pristine surface of amorphous InGaZnO4, O atom (in ClMoO2; bonded to Mo) of reacted MoO2Cl2 (split into ClMoO2 (on Ga and O) and Cl (on Zn)), coverage 0.86 per nm² by PBEsol ΔSCF on r²SCAN+rVV10 geometries (remark: its lab check passed, but had no case like this; one small patch, and a learned potential made the glass; other products may be lower; less sure, as electrons probably drifted into a level that the hole pulls down) → core-level O 1s binding energy (from the vacuum level of the adsorbate-free surface, calibrated to one measured line) 537.69 eV, core-level O 1s binding-energy shift (relative to the substrate's own line) 1.60 eV
α-cristobalite SiO2(101) with 4.9 single Si-OH groups per nm², reaction O-SiH2(NHtBu)* → O-SiH2(NH2)* + Me2C=CH2 (alkene elimination; following O-H* + SiH2(NHtBu)2 → O-SiH2(NHtBu)* + tBuNH2; the grafted Si is bonded to one O of the surface), 1.63 nm² cell by transition-state theory on rev-vdW-DF2//r²SCAN+rVV10 (remark: not checked against measurements) → log10 of the rate constant of crossing the barrier in s⁻¹ (100 °C) -8.7, log10 of the rate constant of crossing the barrier in s⁻¹ (200 °C) -4.1, log10 of the rate constant of crossing the barrier in s⁻¹ (300 °C) -1.1, log10 of the rate constant of crossing the barrier in s⁻¹ (400 °C) 1.1